w-AlN with 12.5% of the cation sites occupied by Mg and 12.5% by Zr (dopants filling adjacent c-planes in sequence), Al36Mg6Zr6N48 supercell, cell shape and volume relaxed to zero stress by hybrid DFT (HSE06) (remark: the same calculation in r2SCAN+rVV10 missed its lab check) => k_t² 6.1 %